Simulation summary

ScAlO₃ (space group C2/m, no. 12), -3% uniaxial strain along [010], other dimensions held by PBE -> E_strain 11.17 meV atom⁻¹, σ_uniaxial (tensile > 0) -11.19 GPa
Mg2AsCl (space group R3m), -3% biaxial strain in the (0001) plane by PBE+D3 -> E_strain 12.50 meV atom⁻¹, average in-plane normal stress (+ tensile, − compressive) -2.693 GPa
TiPtSn (space group F4̄3m, no. 216), on the lattice of TiPtGe by GW (G0W0@PBE) -> theoretical minimum direct band gap 2.122 eV
Co₂PtNi (space group C2/m, no. 12), +1.2% biaxial strain in the (001) plane by SCAN -> theoretical energy band gap 0.0 eV